DFT results

r2SCAN run on Ca3Zn2P4 (space group C2/m) finished: crystallographic density Dx = 3.408 g/cm³, mean distance to the closest neighbouring atom = 2.557 Å, a-axis length = 15.06 Å, unit-cell parameter b = 4.042 Å, unit-cell edge length c = 6.516 Å, lattice parameter β (conventional cell) = 112.9 °
r2SCAN run on Cs2ZrBr6 (space group P-3m1) finished: crystallographic density Dx = 4.235 g/cm³, mean distance to the closest neighbouring atom = 2.907 Å, a-axis length = 7.692 Å, unit-cell edge length c = 6.400 Å, average nearest-neighbor distance for bromine atoms = 2.638 Å
HSE06 run on AgRhS2 (space group R3m) finished: crystallographic density Dx = 6.303 g/cm³, mean distance to the closest neighbouring atom = 2.381 Å, a-axis length = 3.540 Å, unit-cell edge length c = 20.02 Å, closest interatomic contact involving rhodium = 2.351 Å
r2SCAN run on SbNO (space group P32) finished: crystallographic density Dx = 4.999 g/cm³, mean distance to the closest neighbouring atom = 1.927 Å, a-axis length = 5.308 Å, unit-cell edge length c = 6.200 Å, mean distance d_avg of the 4 nearest atoms from the Sb site = 1.935 Å
r2SCAN run on Ta3MoC4 (space group Pmmm) finished: crystallographic density Dx = 13.03 g/cm³, mean distance to the closest neighbouring atom = 2.206 Å, a-axis length = 3.136 Å, unit-cell parameter b = 4.450 Å, unit-cell edge length c = 6.270 Å, mean distance d_avg of the 6 nearest atoms from the Mo site = 2.227 Å
r2SCAN run on Ta2TiVSi4 (space group Pmm2) finished: crystallographic density Dx = 7.990 g/cm³, mean distance to the closest neighbouring atom = 2.603 Å, a-axis length = 3.036 Å, unit-cell parameter b = 8.090 Å, mean distance d_avg of the 12 nearest atoms from the V site = 2.750 Å
PBEsol run on KHO (space group P21) finished: crystallographic density Dx = 2.355 g/cm³, mean distance to the closest neighbouring atom = 1.548 Å, average distance d_avg from K to the 11 nearest atoms = 2.806 Å [observed: KHO (P21/m): density = 2.1 g/cm³ (specific gravity)]
r2SCAN+rVV10 run on GeSnS2Se2 (space group Pm) finished: crystallographic density Dx = 4.964 g/cm³, mean distance to the closest neighbouring atom = 2.516 Å, a-axis length = 6.057 Å, unit-cell parameter b = 3.626 Å, unit-cell edge length c = 6.297 Å, lattice parameter β (conventional cell) = 90.14 °